Simulation summary

ordered YPt2Ge0.5Si1.5 (space group P-4m2) / r²SCAN / minimum Pt–Si interatomic distance 2.37 Å / minimum Pt–Ge interatomic distance 2.46 Å / minimum Y–Pt interatomic distance 3.20 Å
KMgNiAtO6 (space group P312) / r2SCAN+U / minimum At–O interatomic distance 2.01 Å / minimum Mg–O interatomic distance 2.09 Å / minimum Ni–O interatomic distance 2.09 Å / minimum K–O interatomic distance 2.85 Å
Li2NNbO2 (space group C2/c) / r²SCAN / minimum Nb–N interatomic distance 1.95 Å / minimum Nb–O interatomic distance 1.99 Å / minimum Li–O interatomic distance 2.01 Å
Bi2S6Tl2U (space group C2/m) / r2SCAN+rVV10 / minimum U–S interatomic distance 2.72 Å / minimum Bi–S interatomic distance 2.81 Å / minimum Tl–S interatomic distance 3.18 Å
Cu3Pt4Sb (space group I4/mmm) / r²SCAN / minimum Pt–Cu interatomic distance 2.64 Å / minimum Pt–Sb interatomic distance 2.74 Å
Cr2NbNi9 (space group P4/mmm) / r²SCAN / minimum Cr–Ni interatomic distance 2.47 Å / first-neighbor distance r(Ni–Ni) 2.51 Å / minimum Nb–Ni interatomic distance 2.53 Å
Zr6PtIn2 (space group P-62m) / r²SCAN / minimum Zr–Pt interatomic distance 2.72 Å / minimum Zr–In interatomic distance 3.05 Å
Cu2InLa2 (space group Cmmm) / r²SCAN / first-neighbor distance r(Cu–Cu) 2.59 Å / minimum Cu–In interatomic distance 2.95 Å / minimum La–Cu interatomic distance 3.05 Å
C5Ti8 (space group R-3m) / r²SCAN / minimum Ti–C interatomic distance 2.10 Å
MgCr7(SO4)12 (space group P1) / r2SCAN+U / minimum S–O interatomic distance 1.44 Å / minimum Cr–O interatomic distance 1.92 Å / minimum Mg–O interatomic distance 2.03 Å
LaPdO3 (space group R-3c) / r²SCAN / minimum Pd–O interatomic distance 2.07 Å / minimum La–O interatomic distance 2.39 Å
Ca2Mg6Zn3 (space group P-62m) / r²SCAN / minimum Mg–Zn interatomic distance 2.68 Å / minimum Ca–Mg interatomic distance 3.40 Å
C5H7N3 (space group P212121) / r2SCAN+rVV10 / minimum H–N interatomic distance 1.01 Å / minimum C–H interatomic distance 1.08 Å / minimum C–N interatomic distance 1.34 Å
PbO (space group Cmce) / r2SCAN+rVV10 / minimum Pb–O interatomic distance 2.22 Å
Br5LiNpTl (space group C2/c) / r2SCAN+U / minimum Li–Br interatomic distance 2.52 Å / minimum Np–Br interatomic distance 2.90 Å / minimum Tl–Br interatomic distance 3.31 Å
CH5B9Br5Cs (space group P4/nmm) / r2SCAN+rVV10 / minimum C–H interatomic distance 1.08 Å / minimum B–H interatomic distance 1.18 Å / first-neighbor distance r(B–B) 1.68 Å / minimum B–Br interatomic distance 1.94 Å / minimum Cs–Br interatomic distance 3.79 Å
Cs6NpO6 (space group R-3) / r²SCAN / minimum Np–O interatomic distance 2.10 Å / minimum Cs–O interatomic distance 2.84 Å
Pd2Sr2Zn3 (space group C2/m) / r²SCAN / minimum Pd–Zn interatomic distance 2.58 Å / minimum Sr–Pd interatomic distance 3.04 Å
LiO6PtSr3 (space group R-3c) / r²SCAN / minimum Pt–O interatomic distance 1.99 Å / minimum Li–O interatomic distance 2.26 Å / minimum Sr–O interatomic distance 2.47 Å
CaF4Pd (space group I-4m2) / r²SCAN / minimum Pd–F interatomic distance 1.96 Å / minimum Ca–F interatomic distance 2.42 Å
GaPdZr4 (space group P4/mcc) / r²SCAN / first-neighbor distance r(Ga–Ga) 2.70 Å / first-neighbor distance r(Pd–Pd) 2.70 Å / minimum Zr–Ga interatomic distance 2.87 Å
Ba4Ge2O (space group P21/m) / r²SCAN / minimum Ba–O interatomic distance 2.43 Å / first-neighbor distance r(Ge–Ge) 2.68 Å
AuTa5W4 (space group P4/mmm) / r²SCAN / minimum Ta–W interatomic distance 2.74 Å / minimum Ta–Au interatomic distance 2.87 Å
Cl6Cs2PuSr (space group Pmmn) / r2SCAN+U / minimum Pu–Cl interatomic distance 2.83 Å / minimum Sr–Cl interatomic distance 2.83 Å / minimum Cs–Cl interatomic distance 3.74 Å
C3Sb3Ta4Ti2 (space group C2/c) / r²SCAN / minimum Ta–C interatomic distance 2.19 Å / minimum Ti–C interatomic distance 2.19 Å / minimum Ti–Sb interatomic distance 2.84 Å
BiInBr4 (space group C2/c) / r2SCAN+rVV10 / minimum Bi–Br interatomic distance 2.78 Å / minimum In–Br interatomic distance 3.14 Å
CaF9Ni2Tl3 (space group P-3m1) / r2SCAN+U / minimum Ni–F interatomic distance 2.00 Å / minimum Ca–F interatomic distance 2.24 Å / minimum Tl–F interatomic distance 2.90 Å
KEuSiS4 (space group P21/m) / r²SCAN / minimum Si–S interatomic distance 2.10 Å / minimum Eu–S interatomic distance 2.84 Å / minimum K–S interatomic distance 3.27 Å
VGaAl2 (space group I4/mmm) / r²SCAN / first-neighbor distance r(Al–Al) 2.63 Å / minimum V–Ga interatomic distance 2.63 Å
Cl6CsGaHf (space group P-31c) / r2SCAN+rVV10 / minimum Hf–Cl interatomic distance 2.46 Å / minimum Ga–Cl interatomic distance 2.95 Å / minimum Cs–Cl interatomic distance 3.42 Å
AlCo6La12 (space group Im-3) / r²SCAN / first-neighbor distance r(Co–Co) 2.26 Å / minimum La–Co interatomic distance 2.80 Å / minimum La–Al interatomic distance 3.68 Å
Co3Ga5Mg2 (space group C2/c) / r²SCAN / minimum Co–Ga interatomic distance 2.32 Å / minimum Mg–Co interatomic distance 2.62 Å